Simulation summary

r2SCAN predicts that BaPdH3 (No. 194) has a first-step weight loss due to H2 release of 0.68 %. r2SCAN predicts that BaMg2RhH8 (No. 131) has a first-step weight loss due to H2 release of 0.11 %.